First-principles data

compound  symmetry  method  remark  result
LaTh3Te4  P4/mmm, no. 123  r2SCAN+rVV10  the magnetic order is undecided  net spin moment 0.00 μB per atom
Sc2GeSe2  P4/nmm, no. 129  r2SCAN  -  shear modulus μ 50 GPa; modulus of elasticity 122 GPa